Computed values

compound  space group  method  remark  result
CdInGaSiAs4  No. 82  HSE06  -  shear modulus (Hill average) 37.24 GPa; Young's modulus (Hill average) 94.23 GPa; energy of mixing from CdIn2SiAs4 and CdGa2SiAs4 in the I-42m structure -1.334 meV/atom; Poisson's ratio (Hill average) 0.265; longitudinal speed of sound in a polycrystal 4.710 km/s; transverse speed of sound in a polycrystal 2.662 km/s
Y6Zn5Sn  No. 71  SevenNet-l3i5 (machine-learned potential)  -  shear modulus (Hill average) 22.36 GPa; Young's modulus (Hill average) 59.76 GPa; Poisson's ratio (Hill average) 0.336
Cs3KAc4Cl16  No. 166  PET-MAD-S 1.6 (machine-learned potential)  -  shear modulus (Hill average) 8.21 GPa; Young's modulus (Hill average) 22.27 GPa; highest zone-centre vibration of the computed cell 221.6 cm⁻¹; energy of mixing from KAcCl4 and CsAcCl4 in the Fd-3m structure -0.616 meV/atom; Poisson's ratio (Hill average) 0.357; longitudinal speed of sound in a polycrystal 3.060 km/s
Mg4ZnCd3Te8  C2  PET-OMat-S+D3(BJ) (machine-learned potential)  -  shear modulus (Hill average) 12.43 GPa; Young's modulus (Hill average) 33.74 GPa; highest zone-centre vibration of the computed cell 268.6 cm⁻¹; energy of mixing from MgZnTe2 and MgCdTe2 in the I-42d structure 2.528 meV/atom; Poisson's ratio (Hill average) 0.357; longitudinal speed of sound in a polycrystal 3.421 km/s
Ba6ScPbO2  Fm-3m  MACE-MPA-0 (machine-learned potential)  -  shear modulus (Hill average) 14.20 GPa; Young's modulus (Hill average) 36.34 GPa; highest zone-centre vibration of the computed cell 215.8 cm⁻¹; energy of mixing from Ba3ScO and Ba3PbO in the Pm-3m structure 26.52 meV/atom; Poisson's ratio (Hill average) 0.280; longitudinal speed of sound in a polycrystal 2.977 km/s
V3Se  No. 223  PET-OMat-S (machine-learned potential)  -  shear modulus (Hill average) 82.73 GPa; Young's modulus (Hill average) 211.9 GPa; elastic constant C11 251.3 GPa; elastic constant C12 116.3 GPa; elastic constant C44 94.78 GPa; Poisson's ratio (Hill average) 0.281
Cs2Tl3I5  No. 12  PET-MAD-S 1.6+D3(BJ) (machine-learned potential)  -  shear modulus (Hill average) 4.80 GPa; Young's modulus (Hill average) 12.70 GPa; Poisson's ratio (Hill average) 0.324; longitudinal speed of sound in a polycrystal 1.874 km/s; transverse speed of sound in a polycrystal 0.957 km/s; elastic Debye temperature 87.85 K
Fe10CoNi  No. 2  MEAM (force field)  -  shear modulus (Hill average) 76.03 GPa; Young's modulus (Hill average) 200.0 GPa; highest zone-centre vibration of the computed cell 287.1 cm⁻¹; energy of mixing from Fe5Co and Fe5Ni in the C2/m structure 0.184 meV/atom; Poisson's ratio (Hill average) 0.315; longitudinal speed of sound in a polycrystal 5.932 km/s
RbMgMnCl6  No. 5  SevenNet-0 (machine-learned potential)  doubtful  shear modulus (Hill average) 7.25 GPa; Young's modulus (Hill average) 19.06 GPa; Poisson's ratio (Hill average) 0.314; longitudinal speed of sound in a polycrystal 3.342 km/s; transverse speed of sound in a polycrystal 1.740 km/s; elastic Debye temperature 188.5 K
MgBeSn2As4  No. 82  PBEsol  -  shear modulus (Hill average) 29.37 GPa; Young's modulus (Hill average) 75.55 GPa; elastic constant C11 81.90 GPa; elastic constant C12 46.68 GPa; elastic constant C13 45.40 GPa; elastic constant C33 92.04 GPa
InGaS2  No. 12  rev-vdW-DF2  -  shear modulus (Hill average) 18.10 GPa; Young's modulus (Hill average) 45.23 GPa; highest zone-centre vibration of the computed cell 332.1 cm⁻¹; energy of mixing from GaS and InS in the R-3m structure 14.58 meV/atom; Poisson's ratio (Hill average) 0.249
Hf4Zr2GaSb2  No. 38  PET-MAD-S 1.6 (machine-learned potential)  -  shear modulus (Hill average) 50.80 GPa; Young's modulus (Hill average) 131.9 GPa; highest zone-centre vibration of the computed cell 259.7 cm⁻¹; energy of mixing from Hf6GaSb2 and Zr6GaSb2 in the P-62m structure -30.09 meV/atom; Poisson's ratio (Hill average) 0.298; longitudinal speed of sound in a polycrystal 4.125 km/s
Mg8Pt2Ni  C2/m  MACE-MPA-0 (machine-learned potential)  -  shear modulus (Hill average) 25.19 GPa; Young's modulus (Hill average) 65.80 GPa; Poisson's ratio (Hill average) 0.306; longitudinal speed of sound in a polycrystal 4.163 km/s; transverse speed of sound in a polycrystal 2.202 km/s; elastic Debye temperature 276.1 K
Hg6ZnCd5Se4Te8  No. 42  PET-MAD-S 1.6 (machine-learned potential)  -  shear modulus (Hill average) 14.51 GPa; Young's modulus (Hill average) 39.03 GPa; highest zone-centre vibration of the computed cell 182.8 cm⁻¹; energy of mixing from Hg3Zn3Se2Te4 and Hg3Cd3Se2Te4 in the Pmm2 structure -0.068 meV/atom; Poisson's ratio (Hill average) 0.345; longitudinal speed of sound in a polycrystal 3.020 km/s
Ta5W3  No. 229  PET-MAD-S 1.6 (machine-learned potential)  -  shear modulus (Hill average) 49.21 GPa; Young's modulus (Hill average) 134.8 GPa; elastic constant C11 218.2 GPa; elastic constant C12 148.8 GPa; elastic constant C44 62.18 GPa; highest zone-centre vibration of the computed cell 167.0 cm⁻¹
chalcopyrite zinc silicon arsenide  No. 122  r2SCAN  -  shear modulus (Hill average) 49.17 GPa; Young's modulus (Hill average) 121.9 GPa; elastic constant C11 124.0 GPa; elastic constant C12 52.98 GPa; elastic constant C13 56.61 GPa; elastic constant C33 121.2 GPa